Computed values

r2SCAN+rVV10 run on Mg2SeS (P-4m2), (112) surface finished: specific surface energy = 0.7 J/m2
r²SCAN run on Ta3Ga2 (P4/mbm), (221) surface finished: specific surface energy = 2.6 J/m2